Task: estimate the HSE06 result for Cs3Sc2PuTe6 [C2/m, #12].
Answer: calculated E_gap 1.67 eV

Q: What does HSE06 give for Na4SiSe4 [Pnma, #62]?
A: The calculated E_gap is 3.24 eV.

Q: What does r2SCAN+rVV10 give for CuSb2Xe2F16 [P21/c]?
A: The calculated E_gap is 1.24 eV.

Q: What does HSE06 give for C4H8AgN3S [P21/m, #11]?
A: The calculated E_gap is 4.74 eV.

Q: What does HSE06 give for Cu2HgI3Br [Cm, #8]?
A: The calculated E_gap is 1.69 eV.

Task: estimate the r2SCAN result for Ni2IrCu [Pmm2, #25].
Answer: calculated E_gap 0.00 eV

Q: What does r2SCAN give for La3RuPd [P-1, #2]?
A: The calculated E_gap is 0.00 eV.

Task: estimate the r2SCAN result for VCo6Ga5 [Cmmm].
Answer: calculated E_gap 0.00 eV